First-principles data

crystal; symmetry; functional; bulk modulus K [GPa]
NiOs2Al3; Cmmm; DFT (r2SCAN); 223